Calculated properties

We ran optB88-vdW//rev-vdW-DF2 on Ti(N(CH3)2)2Cl2 adsorbed on Si-terminated C54-TiSi2(111) precovered with 3.7 N(CH3)2 per nm² (in-plane cell area 1.36 nm²) (remark: the same calculation in rev-vdW-DF2 missed its lab check on clean surfaces) and found that its adsorption energy (negative if bound) is -0.68 eV.

When an added F atom (bonded to 1 Si at 1.68 Å; 1.1 Å into the amorphous SiO2 from the Si0.75Ge0.25/SiO2 interface at the channel's upper face) at an O vacancy with added F (charge -1; 0.6 Å into the amorphous SiO2 from the Si0.75Ge0.25/SiO2 interface at the channel's upper face) in a stack of HfO2/SiO2 on Si0.75Ge0.25(001) strained to Si is calculated with HSE06 (remark: one small model of the interface; the alloy is an ordered stand-in), the intrinsic-atomic-orbital (IAO) charge of F (ground state) is -0.60 e.